polar Pca2₁ HfO2 with cation-site fractions of 6.25% La and 6.25% Ta, (001) film at 0% biaxial strain, one quasi-random Hf28La2Ta2O64 cell by PBEsol (remark: not checked against measurements) => a-axis length 5.251 Å, unit-cell dimension along the b axis 5.057 Å, c lattice parameter 5.078 Å
h-BN-like AlN with 16.7% Lu substitution on the cation sublattice, layers constrained to be planar, clamped to the wurtzite phase's (0001) plane at -1% biaxial strain, one quasi-random Al40Lu8N48 cell by PBEsol (remark: not checked against measurements) => a-axis length 3.182 Å, c lattice parameter 4.605 Å
tetragonal CaGe2Pt2 (space group P4/nmm) by RPBE (remark: the lattice has imaginary phonons at 295 K in one or more functionals) => unit cell dimension a 4.3862 Å, unit-cell parameter c 10.3048 Å
perovskite BaZrO3, (001) film at -2% biaxial strain, space group I4/mcm, pseudocubic axes a ≤ b by LDA (remark: not checked against measurements) => unit-cell dimension a 4.063 Å, length of lattice vector b 4.063 Å, unit cell parameter c 4.211 Å, formula unit volume Vfu 69.51 Å3, average bond angle at anions shared by neighboring octahedra 168.4 degrees
perovskite SrHfO3, stress-free, space group Pnma, pseudocubic axes a ≤ b ≤ c by r2SCAN+rVV10 => unit-cell dimension a 4.071 Å, length of lattice vector b 4.078 Å, unit cell parameter c 4.078 Å, formula unit volume Vfu 67.69 Å3
Be-doped GaN in the planar-constrained layered hexagonal phase (6.25% cation substitution, compensating vacancies at 2.08% of N sites), stress-free, one quasi-random Ga45Be3N47 cell by LDA (remark: not checked against measurements) => a-axis length 3.263 Å, c lattice parameter 4.639 Å
w-GaN with 4.17% P on the anion sublattice, stress-free, Ga48P2N46 cell by PBEsol (remark: not checked against measurements) => a-axis length 3.210 Å, c lattice parameter 5.230 Å
Dy-doped wurtzite GaN with Dy on 33.3% of cation sites, stress-free, one quasi-random Ga32Dy16N48 cell by HSE06 (remark: not checked against measurements) => a-axis length 3.405 Å, c lattice parameter 5.329 Å
polar orthorhombic (Pca21) HfO2 with Y on 6.25% of the cation sites and F on 3.12% of the anion sites, stress-free, one quasi-random Hf30Y2O62F2 cell by r²SCAN (remark: not checked against measurements) => a-axis length 5.266 Å, unit-cell dimension along the b axis 5.049 Å, c lattice parameter 5.086 Å
wurtzite AlN with 16.7% Zn and 16.7% Si on the cation sublattice, (0001) film at -3% biaxial strain, one quasi-random Al32Zn8Si8N48 cell by r2SCAN+rVV10 (remark: not checked against measurements) => a-axis length 3.005 Å, c lattice parameter 5.078 Å
polar Pca2₁ Hf0.5Zr0.5O2 with cation-site fractions of 6.25% La and 6.25% Ta, (001) film at 0% biaxial strain, one quasi-random Hf14Zr14La2Ta2O64 cell by LDA (remark: not checked against measurements) => a-axis length 5.216 Å, unit-cell dimension along the b axis 5.035 Å, c lattice parameter 5.050 Å
B3-type GaN with Nd at 16.7% cation-site occupancy, stress-free, one quasi-random Ga40Nd8N48 cell by r2SCAN+rVV10 (remark: not checked against measurements) => a-axis length 4.643 Å
tetragonal Cu4RbSe3 (space group P4/mmm) by r²SCAN => unit cell dimension a 4.013 Å, unit-cell parameter c 9.996 Å
polar orthorhombic (Pca2_1) Hf0.5Zr0.5O2, Gd on 3.12% of cation sites, Ga on 3.12% of cation sites, compensating O vacancies on 1.56% of O sites, stress-free, one quasi-random Hf15Zr15GdGaO63 cell by r²SCAN (remark: not checked against measurements) => a-axis length 5.264 Å, unit-cell dimension along the b axis 5.061 Å, c lattice parameter 5.093 Å
rutile TiO2 with 2 Ga for Ti and 1 O vacancy in 8 formula units, lowest arrangement found, (110) film at +2% biaxial strain, space group P1, the ideal rutile cell's axes a ≤ b by PBEsol (remark: not checked against measurements; for one orientation of the dopants) => unit-cell dimension a 4.603 Å, length of lattice vector b 4.611 Å, unit cell parameter c 3.028 Å, formula unit volume Vfu 32.13 Å3, maximum deviation of the cell angles from 90° 0.2 degrees
zinc blende Zn0.67Mg0.33O with Be on 16.7% of the cation sites, stress-free, one quasi-random Zn24Mg16Be8O48 cell by r²SCAN (remark: not checked against measurements) => a-axis length 4.426 Å
Pca2₁ HfO2 with 6.25% Er on cation sites, compensated by vacancies on 1.56% of O sites, (001) film at 0% biaxial strain, one quasi-random Hf30Er2O63 cell by r²SCAN (remark: not checked against measurements) => a-axis length 5.260 Å, unit-cell dimension along the b axis 5.044 Å, c lattice parameter 5.087 Å
perovskite polymorph of CaTiO3, (001) film at +3% biaxial strain, space group Pmn21, pseudocubic axes a ≤ b by PBEsol (remark: not checked against measurements) => unit-cell dimension a 3.918 Å, length of lattice vector b 3.918 Å, unit cell parameter c 3.734 Å, formula unit volume Vfu 57.32 Å3, average bond angle at anions shared by neighboring octahedra 153.3 degrees
Be-doped Al0.75Sc0.25N in the planar-constrained layered hexagonal phase (6.25% cation substitution, compensating vacancies at 2.08% of N sites), stress-free, one quasi-random Al33Sc12Be3N47 cell by LDA (remark: not checked against measurements) => a-axis length 3.369 Å, c lattice parameter 4.184 Å
cubic zinc-blende AlN with 8.33% of the cations substituted by Ca and 8.33% by Ti, stress-free, one quasi-random Al40Ca4Ti4N48 cell by LDA (remark: not checked against measurements) => a-axis length 4.423 Å
wurtzite AlN with La on 16.7% of the cation sites, with the dopants filling adjacent basal planes in turn, stress-free, Al40La8N48 cell by r²SCAN (remark: not checked against measurements) => a-axis length 3.228 Å, c lattice parameter 5.297 Å
h-BN-like Al0.83Sc0.17N with 16.7% Ga substitution on the cation sublattice, layers constrained to be planar, stress-free, one quasi-random Al32Sc8Ga8N48 cell by r²SCAN => a-axis length 3.368 Å, c lattice parameter 4.297 Å
nonpolar layered hexagonal ZnO in which the layers are held flat and magnesium substitutes for 50% of all cations while occupying only alternate basal layers, stress-free, Zn24Mg24O48 cell by LDA (remark: not checked against measurements) => a-axis length 3.430 Å, c lattice parameter 4.224 Å
wurtzite Al0.75Sc0.25N with Ga on 8.33% of the cation sites, (0001) film at 0% biaxial strain, one quasi-random Al32Sc12Ga4N48 cell by LDA (remark: not checked against measurements) => a-axis length 3.204 Å, c lattice parameter 4.973 Å